DFT results

compound, symmetry, system, functional, remark, surface energy [J m-2]
Ca7Mg4NiO12, P3m1, (01-12) surface, DFT (r2SCAN), -, 1.28
PbPo2(213) slab, "I4/mcm, tetragonal", -, r²SCAN+rVV10, -, 0.38
Co7Fe(111) slab, "Fm-3m, cubic", -, DFT (r2SCAN), -, 2.49
K2ZnSiTe4, I-42m, (110) surface, r²SCAN+rVV10, -, 0.31
Nb2PtAl3, P63/mmc, (10-11) surface, DFT (r2SCAN), -, 2.33
CuIn2Li2(01-18) slab, "R-3m, rhombohedral", -, DFT (r2SCAN), -, 0.61
D022-Ga3Ti(112) slab, "I4/mmm, tetragonal", -, DFT (r2SCAN), -, 1.34
Bi2GeO5(311) slab, "Cmc21, orthorhombic", -, DFT (r2SCAN), -, 0.78
Li2Ta4O11, R-3c, (10-11) surface, DFT (r2SCAN), -, 1.19
V2Cu, P21/m, (001) surface, DFT (r2SCAN), -, 2.20
In5Pd7(221) slab, "C2/m, monoclinic", -, DFT (r2SCAN), -, 1.01
VCr2C, Cmcm, "(041) surface, no spin", DFT (r2SCAN), -, 3.18
LaN3Ta(100) slab, "P21/c, monoclinic", -, DFT (r2SCAN), perhaps lowered by a distortion, 1.37
As4S3, R-3m, (11-26) surface, r²SCAN+rVV10, -, 0.49
Hf2NTi(201) slab, "C2221, orthorhombic", -, DFT (r2SCAN), -, 2.18
Pd5Ta(11-2) slab, "C2/m, monoclinic", -, DFT (r2SCAN), -, 1.79